First-principles data

wz-Al<sub>0.67</sub>Sc<sub>0.33</sub>N with Hf and compensating vacancies on 18.8% and 6.25% of the cation lattice sites, respectively, stress-free, Al<sub>20</sub>Sc<sub>16</sub>Hf<sub>9</sub>N<sub>48</sub> SQS supercell, one configuration / r²SCAN+rVV10 / mean Bader charge of Al 2.50 e / mean Bader charge of Sc 1.90 e / mean Bader charge of Hf 2.34 e / mean Bader charge of N -2.11 e
bare (110) face of RuAl, surface Al atom (bonded to 6 Ru and 4 Al, and to C of the adsorbate; level with the adsorbate-free surface's top heavy atom) beside intact adsorbed CH2, areal coverage of 1.00 per square nanometer / r²SCAN+rVV10 / shortest bond length Al-Ru 2.54 Å / longest bond length Al-Ru 2.60 Å / shortest bond length Al-Al 2.95 Å / longest bond length Al-Al 2.97 Å / bond length Al-C (to the adsorbate) 2.19 Å
dissociative electron attachment to gas-phase GeF(NH<sub>2</sub>)<sub>3</sub> yielding Ge(NH<sub>2</sub>)<sub>3</sub>⁻ + F / ωB97M-V//ωB97X-D3(BJ) (remark: not checked against measurements) / thermochemical threshold energy at 0 K 4.07 eV
Pt_Te defect in a free-standing 2H-MoTe<sub>2</sub> monolayer / dielectric-dependent range-separated hybrid r²SCAN (remark: the defect holds the carrier little better than the perfect sheet does; such values missed their lab check) / transition level above valence band (-1/-2) 2.09 eV / transition level below conduction band (-1/-2) -0.19 eV / transition level relative to the vacuum level (-1/-2) -3.31 eV
C on Se's site in free-standing monolayer PdSe2 (pentagonal) / dielectric-dependent range-separated hybrid r²SCAN (remark: such values missed their lab check) / transition level above valence band (0/-1) 2.42 eV / transition level below conduction band (0/-1) 0.39 eV / transition level relative to the vacuum level (0/-1) -3.88 eV
single F-for-Mo substitution 1.5 Å under the terminating Si plane of Mo<sub>3</sub>Si(110), relaxed F position: off-site / BEEF-vdW on rescaled rev-vdW-DF2 geometries (remark: the same calculation in rev-vdW-DF2 missed its lab check on pure metals; metastable, as the impurity lies lower away from the site) / substitution energy (F taken from gaseous HF minus ½ H2, Mo returned to solid Mo) 2.10 eV / segregation energy (from the like site 4.1 Å deep, negative if this site is favored) -1.36 eV
GB diffusion of Fe in fcc Cu, Σ9 (221)[1-10] symmetric tilt boundary / r²SCAN (remark: this method missed its lab check) / migration barrier of the pair of substitutional Fe and a vacancy on Cu sites (along [1-10]) 0.52 eV / migration barrier of the pair of substitutional Fe and a vacancy on Cu sites (along [11-4]) 0.54 eV / migration barrier of the Fe interstitial or interstitialcy (along [1-10]) 0.41 eV / migration barrier of the Fe interstitial or interstitialcy (along [11-4]) 0.60 eV
gaseous tricarbonyl(2,3-dimethylbutadiene)ruthenium (Ru(dmbd)(CO)3), C atom (bonded to 3 H and C; one of 2 alike), isolated, in vacuum / r²SCAN on r²SCAN+rVV10 geometries / Bader charge of C (ground state) 0.10 e / Bader charge of C (with the core hole, counting its charge) -1.12 e
reaction Ti(N(CH3)2)2Cl2(g) + 3/2 [AlI3]2(g) + 7/2 H2(g) → TiAl(s) + 2 AlCl(g) + 2 CH3NCH2(g) + 9 HI(g) / ωB97M(2) with measured sublimation enthalpies and rev-vdW-DF2's formation energy of the solid (remark: the same calculation in ωB97M-V missed its lab check) / reaction enthalpy at 298 K 15.62 eV
otherwise H-covered Si(001)-2×1, band of the antisymmetric Ge-H stretch of GeH3 bonded to Ge (4 modes per cell) at the reacting site after the step Ge2H6(g) → GeH3* + GeH3* (at the two atoms of one dimer (bare Ge and bare Ge)), 2.4 nm² cell / rev-vdW-DF2 (remark: not checked against measurements; the product may have lower forms) / infrared intensity (per cell, field normal to the surface) 22 km/mol
HfSiO4 (I41/amd), Mn on Hf's site, in its lowest form at each charge / DD-r²SCAN (remark: not checked against measurements) / transition level above valence band (0/-1) 1.73 eV / pressure coefficient of the transition level's height above the valence band (0/-1) 16 meV/GPa / pressure coefficient of the transition level's depth below the conduction band (0/-1) 8 meV/GPa
low-density non-crystalline InGaZnO<sub>4</sub> (mass density 4.75 g/cm³), Ga atom (bonded to 4 O; 2.83 Å from the defect) at an O vacancy (charge +2; the missing O was bonded to 1 In and 2 Ga; nearest metals In at 2.5 Å, Ga at 2.6 Å, Ga at 2.8 Å, Zn at 3.3 Å and Zn at 3.3 Å) / r²SCAN (remark: such values missed their lab check; a learned potential made the glass) / quadrupole coupling C_Q of ⁷¹Ga -24.4 MHz / field-gradient asymmetry η 0.87
gas-phase dissociative electron attachment e⁻ + As(OEt) → As⁻ + OEt / B2GP-PLYP-D3(BJ)//ωB97X-D3(BJ) (remark: not checked against measurements; a structure keeps a stray imaginary mode) / thermochemical threshold energy at 0 K 2.03 eV
the reaction Ru(dmbd)(CO)* → Ru(CO)* + dmbd* on Ru/Si-terminated CsCl-type RuSi(110), dmbd: 2,3-dimethylbutadiene / RPBE//rev-vdW-DF2 / activation barrier from the adsorbed reactant 2.02 eV
the reaction Ru(dmpd)* + O* → Ru(CH3C(CH)CHC(CH2)CH3)* + OH* on Ru(0001), dmpd: 2,4-dimethylpentadienyl / optB88-vdW//rev-vdW-DF2 (remark: the same calculation in rev-vdW-DF2 missed its lab check) / activation barrier from the separately adsorbed reactants 1.86 eV
tetragonal (P42/nmc) HfO2 with uncompensated vacancies on 4.69% of the O sites, stress-free, Hf32O61 cell / PBEsol (remark: not checked against measurements) / computed band gap (counting any defect levels) 1.09 eV